DFT results

According to r2SCAN meta-GGA, Sc4SbAsSe2 (space group P2/m, No. 10) has a density of states at the Fermi energy including spin-orbit interaction of 0.46 per eV per atom.
At the r2SCAN meta-GGA level, YbMo2Al4 (space group I4/mmm, No. 139) shows a volume scaling exponent of the magnetic moment of -0.03 and a K of 134 GPa.
At the r2SCAN meta-GGA level, YPt7 (space group Fm-3m, No. 225) shows a reflectivity at 450 nm of 51 %, a reflectivity at 550 nm of 62 %, a reflectivity at 633 nm of 68 % and a reflectivity at 650 nm of 71 %.
According to r2SCAN+rVV10, BaCu2ZrSe4 (space group I222, No. 23) has an average Ba Bader charge of 1.50 e, an average Cu Bader charge of 0.29 e, an average Zr Bader charge of 1.94 e and an average Se Bader charge of -1.01 e.
At the r2SCAN meta-GGA level, Na3Ag5F8 (space group R-3m, No. 166) shows an effective mass of electrons of 0.52 mₑ.
According to r2SCAN meta-GGA, TiNb2AuN (space group P4/mmm, No. 123) has a Fermi-level density of states of 0.50 per eV per atom.
At the r2SCAN shifted to the HSE06 gap level, Rb3RhF6 (space group C2/m) shows a refractive index extrapolated to infinite wavelength of 1.50, an electronic part of the relative permittivity (εel) of 2.26, a refractive index at 589 nm of 1.51, a birefringence in the long-wavelength limit of 0.006, an optical birefringence at 589 nm of 0.006 and an Abbe number of 67.
According to r2SCAN+rVV10, In7Bi3 (space group Cmmm, No. 65) has an enthalpy of formation of 0.0 eV/atom.